Simulation summary

- Sc3NiZn2 (P-3m1), 6 GPa: r²SCAN volume 16.5 Å³ per atom
- Pt3Si4 (C2/m): MACE-MPA-0 (machine-learned potential) shear modulus (Hill average) 36.68 GPa, Young's modulus (Hill average) 102.7 GPa, elastic constant C11 191.4 GPa, elastic constant C12 154.4 GPa, elastic constant C13 123.4 GPa, elastic constant C33 390.0 GPa
- HfGeSeTe3 (Cmc21), 4 GPa: PET-OMAD-S+D3(BJ) (machine-learned potential) volume 23.5 Å³ per atom
- ZrTi2Si2 (P4/mbm): r²SCAN density of states within about 0.2 eV of the Fermi level 0.744 states/eV per atom
- Ac2HfN2S2 (I4/mmm), -1.5% uniaxial deformation along [001]: HSE06 mean transverse strain 0.192 %
- C6Br6 (P21/c): rVV10 (remark: doubtful) hole mass (harmonic mean over directions) 1.534 m_e
- Zr3S2SeTe3 (R3): rev-vdW-DF2 density of states within about 0.2 eV of the Fermi level 0.259 states/eV per atom
- Ti4CuNi (P4/mmm), 2 GPa: r2SCAN+rVV10 density of states within about 0.2 eV of the Fermi level 0.609 states/eV per atom
- K2H4CoTe2O10 (P-1): N12 formation energy -1.09 eV per atom
- hexagonal close-packed Lu, [11-20] axis strained by +1.5%, remaining dimensions unchanged: r²SCAN lowest optical phonon at the zone centre (negative if imaginary) 68.77 cm⁻¹
- ZrNbTa2Ge2 (P4mm): PBEsol calculated band gap 0.00 eV
- Al2STe2 (C2/m): HSE06+D3(BJ) calculated band gap 2.61 eV